DFT results

| Crystal | System | Theory | Remark | E_ads (negative for stable adsorption) [eV] |
|---|---|---|---|---|
| HF adsorbed on amorphous SiO2 with 4.1 OH per nm² | coverage 0.69 per nm², intact | ωB97M-V//r2SCAN+rVV10 | the same calculation in r2SCAN+rVV10 missed its lab check; one small patch, and a learned potential made the glass; the surface is metastable, as it has a lower form | -0.65 |
| HI adsorbed on a β-Si₃N₄(0001) surface terminated with 6.0 NH₂ nm⁻² and 6.0 NH nm⁻² | coverage 0.67 per nm², intact | HSE06-D3//r2SCAN+rVV10 | not checked against measurements; at best metastable, as a reacted form is lower in r2SCAN+rVV10 | -0.34 |